[r²SCAN+rVV10] α-cristobalite SiO2(101) surface with 4.9 single silanol groups/nm², reaction O-SiH2(NHtBu)* + NH2 → O-SiH(NHtBu)* + NH3 (hydrogen abstraction by a radical; following O-H* + SiH2(NHtBu)2 → O-SiH2(NHtBu)* + tBuNH2; the grafted Si is bonded to one O of the surface), slab area 1.63 nm² per cell: position of the slab's highest filled level on the vacuum scale following the reaction and release of any volatile product = -4.89 eV, post-reaction slab LUMO (vs. vacuum, any volatile product removed) = -2.56 eV, Δμ_⊥ per cell after the step vs. the surface before it (positive outward, any gas product removed) = -0.04 e Å
[r²SCAN+rVV10] hydroxylated α-Al2O3(0001), with 15.3 bridging OH per nm², reaction O-H* + Al2Me6 → O-Al2Me5* + CH4 (first ligand exchange), 1.37 nm² cell: E_HOMO − E_vac of the slab before the reaction step = -5.57 eV, pre-reaction slab LUMO (vs. vacuum) = -0.60 eV, position of the slab's highest filled level on the vacuum scale following the reaction and release of any volatile product = -6.26 eV, post-reaction slab LUMO (vs. vacuum, any volatile product removed) = -1.27 eV
[r²SCAN+rVV10] Si(100)-(2×1), with one H on each dimer atom, reaction Si-H* + InCl3 → Si-InCl2* + HCl (ligand exchange on a hydrogen-ended surface), 1.18 nm² cell (remark: its k-points omit Γ, so the gap may be too wide; other bonds change too): position of the slab's highest filled level on the vacuum scale following the reaction and release of any volatile product = -6.07 eV, post-reaction slab LUMO (vs. vacuum, any volatile product removed) = -4.38 eV
[r²SCAN+rVV10] β-Si3N4(0001) with 6.0 Cl and 6.0 NH per nm², etch step (*N)2SiCl2 + HCl(g) → (*N)SiCl3 + *NH (HCl breaking the Si-N back bond; once the site has reacted with 1 HCl; the site also has a dative bond to *NH2), 1.50 nm² cell (remark: one edge is a state of the slab's back): E_HOMO − E_vac of the slab before reaction = -6.60 eV, E_LUMO (slab, before reaction, vs. vacuum) = -2.32 eV
[r²SCAN+rVV10] dimer-reconstructed (100) face of Si0.5Ge0.5 with OH bound to each dimer's silicon atom and H to its germanium partner, alternating sides along the row, etch step (*Ge)2(*GeH)Si(OH) + HF(g) → (*Ge)2SiF(OH) + *GeH2 (HF breaking the Si-Ge dimer bond), 1.22 nm² slab cell, reaction at the Si with starting bonds of 1.66 Å to O and 2.39, 2.39 and 2.46 Å to Ge, of which the 2.46 Å one is cleaved (remark: its k-points omit Γ, so the gap may be too wide; one random arrangement of the alloy): E_HOMO − E_vac of the slab before reaction = -4.72 eV, E_LUMO (slab, before reaction, vs. vacuum) = -3.24 eV